Simulation summary

Formula, Space group, Theory, Reflectance (λ = 450 nm) [%], Reflectance (λ = 550 nm) [%], Reflectance (λ = 633 nm) [%], Reflectance (λ = 650 nm) [%]
TaPdCu, P-6m2, r2SCAN meta-GGA, 57, 59, 53, 53
Ho2Ni12P7, P-6, r2SCAN meta-GGA, 40, 46, 49, 49
intermetallic LaSc4Cu5, No. 123, r2SCAN meta-GGA, 39, 40, 52, 54
Ru2GeP, P21/c, r2SCAN meta-GGA, 48, 46, 45, 45
Y2PtZn, Fm-3m, r2SCAN meta-GGA, 29, 35, 51, 52
intermetallic NiRhZn, No. 164, r2SCAN meta-GGA, 58, 66, 63, 63
silver palladium telluride Ag5PdTe6, No. 12, r2SCAN+rVV10, 25, 66, 76, 76
strontium palladium nitride SrPdN, No. 131, r2SCAN meta-GGA, 23, 22, 33, 35